Cu3V2F12·12H2O [P-1, no. 2] by r2SCAN+U => DOS effective mass m_d* of the conduction band 15 m_e, effective density of states at the conduction band edge at 300 K 1.5e+21 cm^-3, energy of the next same-spin conduction band above the lowest conduction band 0.00 eV, spin splitting between the conduction band edges 2.24 eV, hole mass 15 m_e, density-of-states mass m_d* for holes 9.2 m_e
Nd4Cu(TeO3)5Cl3 [C2] by DFT (r2SCAN) => DOS effective mass m_d* of the conduction band 3.5 m_e, effective density of states at the conduction band edge at 300 K 1.7e+20 cm^-3, gap to the next-higher conduction band 0.08 eV, hole mass 20 m_e, density-of-states mass m_d* for holes 11 m_e, 300 K effective density of valence-band states N_V 8.8e+20 cm^-3
Tl3P11 [Cm] by r2SCAN+rVV10 => DOS effective mass m_d* of the conduction band 1.1 m_e, effective density of states at the conduction band edge at 300 K 2.9e+19 cm^-3, gap to the next-higher conduction band 0.05 eV, hole mass 0.81 m_e, density-of-states mass m_d* for holes 1.4 m_e, 300 K effective density of valence-band states N_V 4.1e+19 cm^-3
Li2CaNpTe4 [P2/m, no. 10] by r2SCAN+rVV10 => DOS effective mass m_d* of the conduction band 3.4 m_e, effective density of states at the conduction band edge at 300 K 1.6e+20 cm^-3, energy of the next same-spin conduction band above the lowest conduction band 0.02 eV, hole mass 1.1 m_e, density-of-states mass m_d* for holes 3.4 m_e, 300 K effective density of valence-band states N_V 1.6e+20 cm^-3
SrNiO3 [P63mc, no. 186] by r2SCAN+U => DOS effective mass m_d* of the conduction band 6.3 m_e, effective density of states at the conduction band edge at 300 K 4e+20 cm^-3, gap to the next-higher conduction band 0.00 eV, hole mass 1.9 m_e, density-of-states mass m_d* for holes 1.9 m_e, 300 K effective density of valence-band states N_V 6.7e+19 cm^-3
Ca5O4(OH)2 [P-3m1, no. 164] by r2SCAN+rVV10 => DOS effective mass m_d* of the conduction band 2.0 m_e, effective density of states at the conduction band edge at 300 K 7e+19 cm^-3, gap to the next-higher conduction band 0.54 eV, hole mass 2.7 m_e, density-of-states mass m_d* for holes 4.2 m_e, 300 K effective density of valence-band states N_V 2.1e+20 cm^-3
PmCuMgSe3 [P21/m, no. 11] by DFT (r2SCAN) => DOS effective mass m_d* of the conduction band 0.51 m_e, effective density of states at the conduction band edge at 300 K 9.1e+18 cm^-3, gap to the next-higher conduction band 0.40 eV, hole mass 1.0 m_e, density-of-states mass m_d* for holes 2.8 m_e, 300 K effective density of valence-band states N_V 1.2e+20 cm^-3
C19H16N2OS [P1] by r2SCAN+rVV10 => DOS effective mass m_d* of the conduction band 4.7 m_e, effective density of states at the conduction band edge at 300 K 2.6e+20 cm^-3, gap to the next-higher conduction band 0.98 eV, hole mass 22 m_e, density-of-states mass m_d* for holes 15 m_e, 300 K effective density of valence-band states N_V 1.5e+21 cm^-3
LaInBr4 [R-3m, no. 166] by r2SCAN+rVV10 => DOS effective mass m_d* of the conduction band 43 m_e, effective density of states at the conduction band edge at 300 K 7.1e+21 cm^-3, gap to the next-higher conduction band 0.02 eV, hole mass 2.7 m_e, density-of-states mass m_d* for holes 7.8 m_e, 300 K effective density of valence-band states N_V 5.4e+20 cm^-3
BaCrO4 [Pnma, no. 62] by DFT (r2SCAN) => DOS effective mass m_d* of the conduction band 11 m_e, effective density of states at the conduction band edge at 300 K 9.3e+20 cm^-3, gap to the next-higher conduction band 0.00 eV, hole mass 5.1 m_e, density-of-states mass m_d* for holes 9.7 m_e, 300 K effective density of valence-band states N_V 7.5e+20 cm^-3
Fr2NaBi [P63/mmc, no. 194] by r2SCAN+rVV10 => DOS effective mass m_d* of the conduction band 0.092 m_e, effective density of states at the conduction band edge at 300 K 7e+17 cm^-3, gap to the next-higher conduction band 1.58 eV, hole mass 3.1 m_e, density-of-states mass m_d* for holes 7.5 m_e, 300 K effective density of valence-band states N_V 5.2e+20 cm^-3
ordered Cs1.5Rb0.5ZnSn [Pm, no. 6] by DFT (r2SCAN) => DOS effective mass m_d* of the conduction band 1.3 m_e, effective density of states at the conduction band edge at 300 K 3.9e+19 cm^-3, gap to the next-higher conduction band 0.33 eV, hole mass 1.5 m_e, density-of-states mass m_d* for holes 1.6 m_e, 300 K effective density of valence-band states N_V 5e+19 cm^-3
K2ZnSe2 [Ibam, no. 72] by r2SCAN+rVV10 => DOS effective mass m_d* of the conduction band 0.26 m_e, effective density of states at the conduction band edge at 300 K 3.3e+18 cm^-3, gap to the next-higher conduction band 1.11 eV, hole mass 2.9 m_e, density-of-states mass m_d* for holes 5.5 m_e, 300 K effective density of valence-band states N_V 3.3e+20 cm^-3
KTl2In3Cl6 [C2/m] by r2SCAN+rVV10 => DOS effective mass m_d* of the conduction band 0.75 m_e, effective density of states at the conduction band edge at 300 K 1.6e+19 cm^-3, gap to the next-higher conduction band 0.92 eV, hole mass 0.86 m_e, density-of-states mass m_d* for holes 1.8 m_e, 300 K effective density of valence-band states N_V 6e+19 cm^-3
CdSb2H4F16 [P-1, no. 2] by r2SCAN+rVV10 => DOS effective mass m_d* of the conduction band 0.76 m_e, effective density of states at the conduction band edge at 300 K 1.7e+19 cm^-3, gap to the next-higher conduction band 1.10 eV, hole mass 8.3 m_e, density-of-states mass m_d* for holes 9.1 m_e, 300 K effective density of valence-band states N_V 6.9e+20 cm^-3
Rb2Co3Se4 [Fmmm, no. 69] by r2SCAN+rVV10 => DOS effective mass m_d* of the conduction band 3.3 m_e, effective density of states at the conduction band edge at 300 K 1.5e+20 cm^-3, energy of the next same-spin conduction band above the lowest conduction band 0.18 eV, hole mass 7.1 m_e, density-of-states mass m_d* for holes 10 m_e, 300 K effective density of valence-band states N_V 8.2e+20 cm^-3